{"formula": "Mg3V2O8", "sg": "Cmce", "case": "+2.4% uniaxial strain along [001]", "xc": "PBEsol", "average volume per atom [Å³ per atom]": 11.2}
{"formula": "Ag₂PbO₂ (silver plumbite)", "sg": "C2/c, No. 15", "xc": "r2SCAN", "average electronic part of the relative permittivity": 6.838, "polarization-averaged long-wavelength refractive index": 2.615}
{"formula": "AlNi₂Mg", "sg": "P4/mmm, No. 123", "case": "+2.25% uniaxial strain along [110]", "xc": "AM05", "remark": "without LO-TO splitting", "highest phonon wavenumber at q = 0 (without LO–TO splitting) [cm⁻¹]": 333}
{"formula": "VW₂C₂Si", "sg": "Amm2, No. 38", "xc": "PBEsol", "remark": "without LO-TO splitting", "highest phonon wavenumber at q = 0 (without LO–TO splitting) [cm⁻¹]": 665}
{"formula": "PbFe₂Ca₃O₉", "sg": "P-3m1, No. 164", "case": "on the lattice of Ba3Fe2PbO9", "xc": "r2SCAN", "magnetization M [μB/atom]": 0.53}
{"formula": "SnMoNb₆", "sg": "Pm-3, No. 200", "xc": "PET-MAD-S 1.6 (machine-learned potential)", "polycrystalline shear modulus in the Voigt-Reuss-Hill approximation [GPa]": 46.71, "aggregate Young's modulus Y (VRH) [GPa]": 126.2, "elastic modulus C11 [GPa]": 207.1, "elastic modulus C12 [GPa]": 107.7, "elastic modulus C44 [GPa]": 44.82, "ν_VRH": 0.351}
{"formula": "TiSi3C4", "sg": "Amm2", "case": "-1% biaxial strain in the (001) plane", "xc": "PBEsol", "lowest optical phonon frequency at Γ (imaginary shown as negative) [cm⁻¹]": 178.8, "average lattice thermal conductivity at 300 K [W m⁻¹ K⁻¹]": 124.5, "κ_l,avg (300 K, no isotope scattering) [W m⁻¹ K⁻¹]": 138.2}
{"formula": "MnIr2", "sg": "Cmmm", "case": "+3.6% uniaxial strain along [010]", "xc": "LDA", "remark": "doubtful", "E_strain [meV atom⁻¹]": 20.71, "σ (uniaxial, tension positive) [GPa]": 12.92}
{"formula": "Cu3AsSe4", "sg": "I-42m", "case": "-0.8% uniaxial strain along [001]", "xc": "PET-OMAD-S (machine-learned potential)", "average volume per atom [Å³ per atom]": 20.9}
{"formula": "EuMg₂As₂", "sg": "P-3m1, No. 164", "case": "-0.5% biaxial strain in the (0001) plane", "xc": "PBEsol+D3(BJ)+U", "largest local spin magnetic moment μ_spin [μ_B]": 6.733, "E_strain [meV atom⁻¹]": 0.498, "average in-plane stress (tensile positive) [GPa]": -0.650}
{"formula": "IrBiS", "sg": "Pca21", "xc": "PBEsol", "E_f [eV per atom]": -0.30}
{"formula": "CSi₃", "sg": "P-6m2, No. 187", "case": "+0.75% biaxial strain in the (0001) plane", "xc": "PBEsol", "density of states within about 0.2 eV of the Fermi energy [states/eV per atom]": 0.209, "E_strain [meV atom⁻¹]": 0.644, "average in-plane stress (tensile positive) [GPa]": 0.841}